α-cristobalite SiO2(101) with 4.9 single silanols per nm², etch step (*O)SiF3 + H2S(g) → *OH + SiF3(SH)(g) (H2S breaking the last Si-O back bond; once the site has reacted with 2 HF), 1.63 nm² cell / HSE06-D3(BJ)//r2SCAN+rVV10 (remark: not checked against measurements) / adsorption energy before reaction (negative if bound): -0.50 eV / reaction energy (from the separated reactants to the separated products): 0.79 eV / reaction energy (from the separated reactants to the separated products, at the best site found): 0.72 eV / reaction energy (from the separated reactants to the adsorbed products, before desorption): 0.21 eV / desorption energy of the gaseous product: 0.58 eV
bare Si(001)-2×1 surface, reaction SiHCl3(g) → SiCl3* + H* (dissociative adsorption) at neighbouring atoms of two dimers in one row (bare Si and bare Si), cell cross-section 2.36 nm² parallel to the surface / rev-vdW-DF2//r2SCAN+rVV10 (remark: not checked against measurements) / adsorption energy before reaction (negative if bound): -0.39 eV
amorphous Si3N4 with 4.3 NH2 and 4.3 NH per nm², etch step (*N)2(*NH)Si(NH2) + H2O(g) → (*N)2Si(NH2)(OH) + *NH2 (H2O breaking the Si-N back bond (to *NH)), at the Si that starts bonded to N at 1.71, N at 1.71, N at 1.81 and N at 1.85 Å, whose 1.71 Å bond breaks, 1.16 nm² cell / r2SCAN+rVV10 (remark: not checked against measurements; one patch of a glass that a learned potential made; one site of one small amorphous model; the surface is metastable, as it has a lower form) / adsorption energy before reaction (negative if bound): -0.73 eV / reaction energy (from the separated reactants to the product, at the best site found): 1.71 eV
H-covered Si(001)-2×1, reaction PH3(g) + H* → PH2* + H2(g) (exchange with a surface group; the two bonds swap partners) at a surface Ge atom next to Si, cell cross-section 2.36 nm² parallel to the surface / ωB97M-V//r2SCAN+rVV10 (remark: not checked against measurements) / adsorption energy before reaction (negative if bound): -0.28 eV / reaction energy (from the separated reactants to the separated products): -0.24 eV / reaction energy (from the separated reactants to the adsorbed products, before desorption): -0.29 eV / desorption energy of the gaseous product: 0.04 eV
(111)-oriented germanium in which every top surface atom carries one H atom, etch step (*Ge)3GeH + HBr(g) → (*Ge)3GeBr + H2(g) (HBr replacing H), computational cell spanning 1.25 nm² in the surface plane / HSE06-D3(BJ)//r2SCAN+rVV10 with a CCSD(T) cluster correction (remark: not checked against measurements) / adsorption energy before reaction (negative if bound): -0.15 eV / reaction energy (from the separated reactants to the separated products): -0.88 eV / reaction energy (from the separated reactants to the adsorbed products, before desorption): -0.93 eV / desorption energy of the gaseous product: 0.05 eV
hydroxylated beta-Ga₂O₃ (010) surface with 5.8 terminal and 5.8 bridging OH groups per square nanometre, reaction O-H* + SiMe3(NMe2) → O-SiMe3* + HNMe2 (first ligand exchange), cell cross-section 1.37 nm² parallel to the surface / rev-vdW-DF2//r2SCAN+rVV10 (remark: not checked against measurements) / adsorption energy before reaction (negative if bound): -0.87 eV / reaction energy (from the separated reactants to the separated products): -0.86 eV
otherwise H-covered (0001) surface of 4H-SiC, reaction SiH2(g) + CH3* → CH2(SiH3)* (insertion in a surface bond) at a surface Si atom, H* on an Si next to the site, 0.98 nm² cell / RPBE//r2SCAN+rVV10 (remark: not checked against measurements; a structure isn't fully relaxed) / adsorption energy before reaction (negative if bound): -0.02 eV / reaction energy (from the separated reactants to the product): -1.90 eV
bare Ru(0001), reaction NH3 → NH2* + H* (dissociative adsorption), 1.01 nm² cell / rev-vdW-DF2//r2SCAN+rVV10 (remark: not checked against measurements) / adsorption energy before reaction (negative if bound): -1.17 eV / reaction energy (from the separated reactants to the product): -1.33 eV